We ran r2SCAN+rVV10 on a full inhibitor layer of 3-hexyne (bound by hexyne + H* → C6H11*) on amorphous SiO2 surface with an OH density of 4.1 nm⁻² (1.45 nm² cell, 3.4 molecules per nm²) (remark: this method missed its lab check on layers' densities and losses; one patch of a glass that a learned potential made; the layer with a gap isn't in its best packing; the slab has a lower form; this layer may not form) and found that its re-adsorption reaction energy of the least strongly bound molecule is -1.52 eV.